First-principles data

reaction Ru(PhEt)(chd)* → Ru(PhEt)* + chd* on Ru(10-15) precovered with 5.9 O per nm², 1.69 nm² cell, PhEt: ethylbenzene, chd: 1,3-cyclohexadiene by harmonic transition-state theory on optB88-vdW//rev-vdW-DF2 (remark: the same calculation in rev-vdW-DF2 missed its lab check on clean surfaces' barriers; the barrier may be far too high, as the path may not begin at the reactant's lowest pose; the layer rearranges into a higher form than its reference, and a lower one may exist; the search may have missed a lower arrangement of the layer; only an estimate, as no saddle converged; may be too fast, as any rise to the separated fragments isn't counted) -> log10(reaction probability per collision from the gas) at 300 °C, site blocking by the layer ignored 0.0
perovskite SrZrO3:(Bi,K) with 1 Bi and 1 K on the Sr sublattice, 8 formula units, most stable arrangement identified, P1 cell fully relaxed at 0 GPa by r2SCAN+rVV10 (remark: not checked against measurements; functionals give different space groups) -> average bond length dav of Zr 2.097 Å, shortest bond distance involving zirconium 2.031 Å, effective coordination number (ECN) of zirconium 6, max. Zr displacement from ideal site 0.12 Å, max. O displacement from ideal site 0.56 Å
clean m-HfO2(-111), Zr atom (in C9H17N2Zr; bonded to 2 N and 5 C, and to 2 O of the surface) of the adsorbed product of the step ZrCp(NMe2)3 → Zr(C5H5)(NMe2)2* + NMe2*, adsorbed at a surface density of 0.76 × 10¹⁴ per cm² by r2SCAN+rVV10 (remark: the product may have lower forms) -> length of the shortest zirconium–nitrogen bond 2.19 Å, d_max(Zr–N) 2.31 Å, length of the shortest zirconium–carbon bond 2.55 Å, d_max(Zr–C) 2.56 Å, d_min(Zr_ads–O_surf) 1.97 Å, Zr-O bond length to surface (max) 2.29 Å
β-gallium oxide, Mo dopant on a Ga site, tetrahedral Ga site, charge state +1, 2 unpaired electrons, free-carrier scattering excluded, 1×10²⁰ cm⁻³ defects by HSE06 (partly with r2SCAN force constants) + T-matrix and Boltzmann transport (remark: the same calculation in r2SCAN missed its lab check on dopants that give free carriers; the defect's scattering is probably a little low; leaves out scattering by the defect's spin or reorientation) -> defect contribution to the mean phonon scattering rate at 1.5 THz 65 ns⁻¹, defect contribution to the mean phonon scattering rate at 2 THz 160 ns⁻¹, defect contribution to the mean phonon scattering rate at 3 THz 69 ns⁻¹, defect contribution to the mean phonon scattering rate at 4 THz 59 ns⁻¹, defect contribution to the mean phonon scattering rate at 6 THz 52 ns⁻¹
OH-terminated α-cristobalite SiO2(101) bearing 4.9 single Si–OH groups per square nanometer, O atom (in C7H17HfN2O2; bonded to C and Hf; one of 2 alike) of the adsorbed product of the step O-Hf(NEtMe)3* + HCOOH → O-Hf(NEtMe)2(O2CH)* + HNEtMe (earlier: Hf(NEtMe)4 binds at O-H and loses NEtMe as HNEtMe), adsorbed at a surface density of 0.61 × 10¹⁴ per cm² by r2SCAN ΔSCF on r2SCAN+rVV10 geometries (remark: its lab check passed, but had no case like this; the product may have lower forms) -> O 1s initial-state shift vs. the substrate line 0.68 eV
an As vacancy with added NH near the interface of Al2O3 on cation-terminated In0.5Ga0.5As(001), 2.0 Å into the In0.5Ga0.5As from interface 1, the upper cation-terminated (001) face of In0.5Ga0.5As against Al2O3 by DFT-HSE06 (remark: one site in one model; this method missed its lab check) -> 115In isotropic hyperfine interaction at the main spin-bearing atom, charge state 0 6664.3 MHz
short-circuited TiN(001)/PbZr0.5Ti0.5O3(001)/TiN(001) heterostructure with PbZr0.5Ti0.5O3 in the tetragonal P4mm phase, 17 cation planes thick, ending in (Zr,Ti)O2, ordered alloy, rock-salt TiN strained to fit the film, abrupt single-domain model by spin-polarized r2SCAN+rVV10 on geometries relaxed without spin (remark: the same calculation in HSE06 missed its lab check; the electrode is strained by up to 5.5%; carriers spilled into the film in r2SCAN+rVV10, so barriers and fields reflect a pinned band edge, not the interface) -> Φn (P pointing away from the interface) 0.22 eV, n-type Schottky barrier with polarisation pointing towards the interface -0.27 eV, hole injection barrier at the electrode from which the polarization points away 2.58 eV, hole barrier height for polarization directed toward the interface 3.08 eV
one Ca adatom on free-standing monolayer 1H-MoS2 carrying a columnar O double substitution of S by rev-vdW-DF2 on r2SCAN+rVV10 geometries (remark: the same calculation in r2SCAN+rVV10 missed its lab check; may not be converged) -> binding energy at the most stable site, relative to the free atom (positive = bound) 1.98 eV, saddle-point energy for permeation relative to the free atom 3.48 eV, energy change from an adatom on the pristine sheet to the most stable site -0.63 eV, energy of the penetration transition state referenced to the adatom on the pristine sheet 4.83 eV
zinc-blende GeSi, Au dopant on a Ge site by r2SCAN with HSE06 band edges (remark: unreliable, as a larger cell changes the relaxation energy greatly) -> structural relaxation energy after a defect of charge -1 captures a hole 0.18 eV
rock-salt magnesium oxide, As dopant on a Mg site, charge state q = 0, spin S = 1/2, defect density 1×10²⁰ cm⁻³ by PBEsol (partly with r2SCAN force constants) + T-matrix and Boltzmann transport (remark: the same calculation in r2SCAN missed its lab check; leaves out scattering by the defect's spin or reorientation) -> mean phonon-defect scattering rate τ⁻¹ at 2 THz from the force-constant perturbation VK alone 1.6 ns⁻¹, mean phonon-defect scattering rate τ⁻¹ at 3 THz from the force-constant perturbation VK alone 9.5 ns⁻¹, mean phonon-defect scattering rate τ⁻¹ at 4 THz from the force-constant perturbation VK alone 35 ns⁻¹, mean phonon-defect scattering rate τ⁻¹ at 6 THz from the force-constant perturbation VK alone 160 ns⁻¹, mean phonon-defect scattering rate τ⁻¹ at 8 THz from the force-constant perturbation VK alone 110 ns⁻¹, mean phonon-defect scattering rate τ⁻¹ at 12 THz from the force-constant perturbation VK alone 160 ns⁻¹
vanadium nitride (P-6m2), solute Ni atoms, chemical-potential range limited by precipitation of the pure elements or by vacancies forming spontaneously, without other compounds as competing phases by RPBE on r2SCAN geometries (remark: not checked against measurements) -> equilibrium Ea for interstitial diffusion from the ground-state site, V-rich 6.26 eV, equilibrium Ea for interstitial diffusion from the ground-state site, N-rich 8.21 eV
α-alumina (R-3c), Ta interstitial, charge 0, spin 1/2, about C1 symmetry, nucleus: Ta with 6 O at 2.16 to 2.22 Å and 2 Al at 2.31 Å, part of the defect and with the most spin by DD-PBE0 on HSE06 geometries (remark: transition-metal guests' couplings missed their lab check; much of the isotropic part may be the PAW potential's error; the PAW potential made test molecules' isotropic parts too large; the orbital term is left out, and may be large; the isotropic part lacks core polarization) -> ¹⁸¹Ta isotropic hyperfine constant a -411 MHz
Si dangling bond (backed by three Si) with added SH near the interface of SiO2 on Si0.75Ge0.25(001) strained to Si, distance from interface 2 into the Si0.75Ge0.25: 0.8 Å by DFT-HSE06 (remark: one site in one model; the site was built around H, so may be tight; a lower structure may be missing; its depth differs with its charge; not checked against measurements) -> EB vs. free SH radical, positive if bound, constant charge 0 2.34 eV, Eb (positive = bound) vs. free SH radical, EF = E_VBM of Si0.75Ge0.25 2.34 eV, SH-radical binding energy, positive if bound, Fermi level at the gap center of Si0.75Ge0.25 2.34 eV, SH removal energy to a free SH radical with EF at the Si0.75Ge0.25 conduction-band minimum 2.10 eV
amorphous Y2Si2O7, reaction Si-O + NH3 → Si-NH2 + H-O of one molecule with one Si-O bond, at one 1.61 Å bond picked for a low transition state, with the attacked Si bonded to 4 O, and the leaving O to 1 Si and 2 Y at angles of 88° and 141° to the bond by PBE0-D3(BJ) on r2SCAN+rVV10 geometries (remark: barely checked against measurements; a learned potential made the glass; other bonds change too; probably about 0.2 eV too low, to judge by coupled cluster on molecules; the search is unsure in glasses with a metal; the highest of 2 saddles; includes the molecule's move from another atom, where it may react more easily; the attacked bond doesn't fully break) -> barrier to reaction from the molecule's energetically most favourable state beside the bond 1.15 eV
cation–anion codoped Pca2₁ HfO2 (Sc on 6.25% of cation sites, H on 3.12% of anion sites), stress-free, one Hf30Sc2O62H2 SQS, homogeneous ferroelectric reversal along the tetragonal-mediated path by DFT (LDA) (remark: not checked against measurements) -> energy barrier for polarization reversal 71.8 meV per formula unit, relative energy of the reversed state (initial state = 0, dopants not redistributed) 6.0 meV per formula unit, half the switched polarization along c 54.2 μC cm⁻²
H elimination from adsorbed cyclo[C(CH2)CHCHCHCH] to cyclo[C(CH2)CCHCHCH]* and H* on the ZrSi2(021) surface terminated by Si (axes c < a < b) by harmonic transition-state theory on rev-vdW-DF2 (remark: this method missed its lab check on barriers) -> log10 of the forward rate constant in s⁻¹ at 200 °C 6.0, log10 of the forward rate constant in s⁻¹ at 300 °C 7.2, log10 of the forward rate constant in s⁻¹ at 400 °C 8.1, 300 °C reverse rate constant per site at unit coverages, log10(k/s⁻¹) 3.1, common logarithm of the reaction probability per molecule striking the surface from the gas at 300 °C 0.0
Pd at the Ru(0001)/TiN(111) coincidence interface with N-terminated TiN, area per solute 1.01 nm², supercell with 16:13 surface cells, rotation angle 13.9°, in-plane strains in TiN of 0.3% and 0.3% by DFT-r2SCAN (remark: not checked against measurements; an idealized interface, with no sites tried inside the TiN) -> surface segregation energy E_seg^surf relative to substitution in bulk Ru, solute on the Ru fracture surface (negative if bound) -0.81 eV
cobalt monosilicide (P2_13), C atoms randomly occupying interstitial sites, 3.1 per 100 host sites, ferromagnetic initial configuration by DFT-PBEsol (remark: the interstitials may not be on their most stable site) -> approximate relative contribution of cobalt to the PDOS at EF 91 %, approximate relative contribution of silicon to the PDOS at EF 6 %, approximate relative contribution of carbon to the PDOS at EF 2 %
Ge–O bond cleavage in Ge(OH)3-OSiH3 (a cluster model of SiGe oxide) by H3PO4 in aqueous solution, no explicit water beyond the model, etchant concentration 1 mol·L⁻¹, associative mechanism by r2SCAN-D4/SMD//B3LYP-D4 (remark: this method missed its lab check) -> Gibbs free energy of the reactant complex relative to the separated reactants at 25 °C 10.3 kJ mol⁻¹, G(TS1) − G(separated reactants) for Ge–O bond formation with H transfer at 25 °C 33.7 kJ mol⁻¹, relative Gibbs energy of the intermediate adduct (25 °C, separated reactants taken as zero) 29.3 kJ mol⁻¹, relative free energy of TS2 at 25 °C (Ge-O cleavage, separated reactants taken as zero) 35.8 kJ mol⁻¹, ΔG(separated reactants → product complex) at 25 °C 14.6 kJ mol⁻¹
a-InGaZnO (In:Ga:Zn = 3:2:1), O atom (bonded to 3 In and 1 Zn; 3.46 Å from the defect) at an O vacancy (charge 0; the missing O was bonded to 2 In, 1 Ga and 1 Zn; nearest metals Ga at 1.5 Å, In at 2.1 Å, In at 2.6 Å, Zn at 2.9 Å and Zn at 3.0 Å) by DFT-r2SCAN (remark: such values missed their lab check; a learned potential made the glass) -> oxygen-17 quadrupolar coupling C_Q 2.32 MHz, EFG asymmetry parameter η 0.86
single silicon adatom on a bare InP(110) surface by transition-state theory on r2SCAN+rVV10 (remark: this method missed its lab check on barriers; the adatom is metastable, as it's lower once it enters or rearranges the surface; a lower route may have been missed) -> single-path hopping rate in the second most favourable direction at 25 °C 0.48 s⁻¹, single-path hopping rate in the second most favourable direction at 100 °C 220 s⁻¹, single-path hopping rate in the second most favourable direction at 250 °C 230000 s⁻¹, single-path hopping rate in the second most favourable direction at 400 °C 1.1e+07 s⁻¹
amorphous In-Ga-Zn oxide (In:Ga:Zn = 2:1:3), O atom (bonded to 2 In and 1 Ga at 1.83 to 2.15 Å), defect-free, quenched sample 5 by LAK on r2SCAN geometries (remark: such values missed their lab check; a learned potential made the glass) -> oxygen-17 quadrupolar coupling C_Q 3.06 MHz
reaction Ir(C2H4)2(acac)* → Ir(C2H4)(acac)* + C2H4* on Ir(111) precovered with 5.6 CO per nm², 1.61 nm² cell, acac: acetylacetonate by rev-vdW-DF2 -> breaking Ir-C bond distance at the TS 2.36 Å, abs(ν_imag) at the TS, rigid slab 141 cm^-1, net Bader charge of the adsorbate at the transition state 0.31 e, change in forward activation energy on including zero-point energy -0.03 eV
bare Ni(111), etch step CH3Cl(g) → CH3 (on 3 Ni) + Cl (on 3 Ni) (CH3Cl breaking its C-Cl bond), 0.83 nm² cell by RPBE//r2SCAN+rVV10 (remark: not checked against measurements) -> forward activation barrier starting from the adsorbed reactant 0.62 eV, transition-state energy relative to the separated reactants 0.80 eV, barrier height for the reverse reaction 1.62 eV, overall barrier (largest rise from any state to a later one) 0.80 eV